Within r2SCAN+rVV10, a neutral Zn atom on In's site in clean β2(2×4) reconstruction of InAs(001) (2.96 nm² cell) (remark: this method missed its lab check; a carrier lies partly on the slab's underside; may include the trapping of the dopant's carrier) is found to have a sixth-to-second-layer segregation energy for the fourfold site, negative if favorable of 0.21 eV, a sixth-to-second-layer segregation energy for the threefold site, negative if favorable of -0.18 eV and a segregation energy from the sixth to the fourth atomic layer, negative if favourable of -0.11 eV.